Simulation summary

| Formula | Symmetry | Case | Method | Remark | Electron affinity [eV] |
|---|---|---|---|---|---|
| ScTl5S4 | #12 | 2D sheet, 2 layers | rVV10 | - | 3.98 |
| Ag2CrGaF8 | #65 | (010) slab, 7.6 Å film | LDA | - | 5.46 |
| InGaAsSb | #8 | (010) slab, 10.8 Å film | r²SCAN+D3(BJ)-ATM | - | 3.99 |
| In2S2Se | #15 | (001) slab, 11.9 Å film | LDA | - | 5.43 |
| barium zinc oxysulfide | #156 | (11-20) slab, 4.0 Å film | HSE06 | - | 1.36 |
| Cr2Se2ClI | #25 | 2D sheet, 2 layers | HSEsol | doubtful | 6.31 |
| 4H-cadmium(II) bromide | - | 2D sheet, 2 layers | LDA | - | 4.44 |
| KIrS2 | - | (11-20) film, about 11 Å thick (on the ordered crystal's own axes) | HSE06 | - | 2.54 |
| Ag2S3 | #43 | (010) slab, 12.3 Å film | vdW-DF2 | - | 4.65 |
| Pb3Se2Te | #164 | (10-10) slab, 11.4 Å film | r2SCAN | - | 3.90 |
| Na3ScF6 | P21/c | (001) surface, 16.2 Å film | r²SCAN-L | - | 0.73 |
| ZrSn2Se6 | #148 | 2D sheet, 1 layer | BEEF-vdW | - | 5.95 |
| ordered In0.5Al0.5Sb | #160 | (11-20) slab, 4.5 Å film | PBEsol | - | 3.79 |
| Ag2BrI | P63mc | sheet, 1 layer | rev-vdW-DF2 | doubtful | 4.64 |
| aluminium telluride | #9 | (010) slab, 12.7 Å film | MGGAC | - | 3.85 |
| Sn3S4Se2 | - | 2D sheet | rSCAN | - | 5.26 |
| HgGeSe | #156 | (11-20) slab, 7.9 Å film | WC | - | 4.02 |
| LaO2 | #12 | (010) slab, 8.2 Å film | PBEsol | - | 1.06 |
| BaAgI3 | #12 | (001) slab, 15.2 Å film | r2SCAN | - | 2.25 |
| Ge2Si3 | C2/c | (001) surface, 6.2 Å film, hydrogen-capped | WC | - | 3.07 |
| Mg3SSe2 | Immm | (100) surface, 9.5 Å film | EV93 | - | 3.22 |
| Mg2Cd2S3Te | #156 | (11-20) slab, 4.2 Å film | r2SCAN | - | 3.15 |
| Sc4GeTe4 | #12 | (110) slab, 3.8 Å film | PBEsol | - | 4.32 |
| CaCu2S2 | #164 | (11-20) slab, 7.7 Å film | LDA | - | 3.21 |